At the r2SCAN level, the antiphase boundary in CsCl-type IrAl (plane (3 1 0), displacement 1/2[1 -1 1]) shows a radius of the largest interstitial hole, to the nearest nucleus of 1.81 Å. At the r2SCAN-D4//ωB97X-D3(BJ) level, Sc(SH)2 → Sc(SH) + SH (gas phase) (remark: not checked against measurements; a ground state's spin is unsure) shows a bond dissociation energy at 0 K of 3.84 eV. According to r2SCAN, an O atom (bonded to 2 In, 1 Ga and 1 Zn; 3.26 Å from the defect) at interstitial H (charge -1; as H on metal; nearest metals Zn at 1.5 Å, Ga at 2.1 Å, In at 2.6 Å, In at 3.2 Å and Ga at 3.5 Å) in amorphous InGaZnO_x (In/Ga/Zn molar ratio 2/1/1) (remark: not checked against measurements; a learned potential made the glass; usually not the lowest form at this charge; without the cell's charged background, about 0.2 eV higher per unit of positive charge; with the core hole its sign may differ) has an initial-state O 1s binding-energy shift (relative to its element's mean in the defect-free film) of 0.30 eV and an initial-state O 1s binding-energy shift (relative to the same atom without the defect) of 0.01 eV. According to PBEsol ΔSCF on r2SCAN geometries, V_O in ordered Hf0.5Zr0.5O2 (Pc) (polar orthorhombic phase, Hf and Zr in alternate (001) planes, charge 0, on the O site with 2 Hf at 2.12 to 2.24 Å and 2 Zr at 2.15 to 2.26 Å, atom: Hf with 6 O at 2.05 to 2.22 Å, 2.1 Å from the defect) (remark: such values missed their lab check, which had only other elements; the frozen core may make Hf's shifts 10 to 20% too large) has a core-level Hf 4f binding-energy shift (relative to the perfect crystal) of -0.39 eV.